Simulation summary

compound  symmetry  case  method  average volume per atom [Å3/atom]
HfZrS2Se2  P-3m1  -  MACE-MPA-0+D3(BJ) (machine-learned potential)  23.5
Ti3Nb2N5  R-3m  at 6 GPa  PBE  9.9